Ba2NdNbO6 (Fm-3m): calculated and measured properties

### Density
| source | value | notes |
|---|---|---|
| r2SCAN meta-GGA | 6.28 g/cm³ | calculated |
| experiment | 6.534 g/cm³ | - |